Simulation summary

Task: estimate the HSE06 on r²SCAN geometries result for an O atom (neighbours Ga at 1.88 Å (which has 3 O), Ga at 1.88 Å (4 O), Zn at 2.09 Å (4 O); 2.52 Å from the defect) at an O vacancy (charge +1; the missing O was bonded to 2 Ga and 2 Zn; nearest metals Ga at 1.8 Å, Zn at 2.0 Å, Zn at 2.3 Å, Ga at 2.4 Å and Ga at 3.6 Å) in melt-quenched amorphous InGaZnO₄ (quench rate 3 K/ps) (remark: a learned potential made the glass; this form is never the stable one in HSE06).
Answer: net s spin on the atom (in its PAW sphere) 0.005 electrons and net p spin on the atom (in its PAW sphere) 0.047 electrons